Computed values

HISS gives ReFeCoGe in F-43m a DOS near E_F (about ±0.2 eV) of 0.314 states/eV per atom, a spin polarization P close to the Fermi level of 46.93 %, a Voigt–Reuss–Hill shear modulus of 41.76 GPa, a Hill-averaged Young's modulus of 117.7 GPa, a C11 of 223.6 GPa and a C12 of 211.7 GPa.
MS-B86bl predicts that CeCuO₃ in R3̄c, #167 has a DOS near E_F (about ±0.2 eV) of 0.595 states/eV per atom.
r²SCAN+SOC predicts that CeGa in Pm-3m has a DOS near E_F (about ±0.2 eV) of 0.673 states/eV per atom, a highest spin magnetic moment among all atomic sites of 0.789 μB and a largest absolute orbital contribution to an atom's magnetic moment of 0.171 μB.
rSCAN predicts that IrSn₂ in Fm3̄m, #225 has a DOS near E_F (about ±0.2 eV) of 0.418 states/eV per atom and a mean Fermi speed of 7.978 10⁵ m/s.
revTPSS gives TiCoCuIr in F4̄3m, #216 a DOS near E_F (about ±0.2 eV) of 1.409 states/eV per atom, a mean Fermi speed of 1.872 10⁵ m/s, a spin polarization P close to the Fermi level of -12.52 % and a highest spin magnetic moment among all atomic sites of 1.510 μB.
TM predicts that Mo4Fe in I4/m has a DOS near E_F (about ±0.2 eV) of 0.759 states/eV per atom, a spin polarization P close to the Fermi level of 17.10 % and a highest spin magnetic moment among all atomic sites of 2.311 μB.
SCAN predicts that Sc₂SiSe in R3̄m, #166 has a DOS near E_F (about ±0.2 eV) of 0.182 states/eV per atom and a mean Fermi speed of 5.553 10⁵ m/s.
PBEsol predicts that Co₃Cu₇ in Cm, #8 (on the lattice of Rh3Cu7) has a DOS near E_F (about ±0.2 eV) of 0.735 states/eV per atom, a spin polarization P close to the Fermi level of -56.30 % and a highest spin magnetic moment among all atomic sites of 1.698 μB.
vdW-DF-cx gives SrAu₃Ni₂ in P6/mmm, #191 a DOS near E_F (about ±0.2 eV) of 0.660 states/eV per atom and a highest spin magnetic moment among all atomic sites of 0.000 μB.
SCAN gives Nb6AlGa in Pm-3 (on the lattice of Nb6AlSn) a DOS near E_F (about ±0.2 eV) of 1.399 states/eV per atom.
HSEsol gives RhPt₈ in I4/mmm, #139 (-1.5% uniaxial strain along [001]) a DOS near E_F (about ±0.2 eV) of 1.423 states/eV per atom.
r2SCAN gives BaCuZnGe2 in I-4m2 a DOS near E_F (about ±0.2 eV) of 0.299 states/eV per atom, a Voigt–Reuss–Hill shear modulus of 42.56 GPa, a Hill-averaged Young's modulus of 105.1 GPa, a C11 of 123.4 GPa, a C12 of 35.72 GPa and a C13 of 45.59 GPa.
r2SCAN predicts that NbNi5 in F-43m (at 6 GPa) has a DOS near E_F (about ±0.2 eV) of 0.689 states/eV per atom.
r2SCAN gives SrMgAg5 in I-4m2 a DOS near E_F (about ±0.2 eV) of 0.368 states/eV per atom.
r²SCAN+SOC predicts that Au₅Cu₃ in I4mm, #107 (at 2 GPa) has a DOS near E_F (about ±0.2 eV) of 0.270 states/eV per atom.
r2SCAN gives RuCo₈ in I4/mmm, #139 a DOS near E_F (about ±0.2 eV) of 0.679 states/eV per atom, a spin polarization P close to the Fermi level of -55.58 % and a highest spin magnetic moment among all atomic sites of 1.960 μB.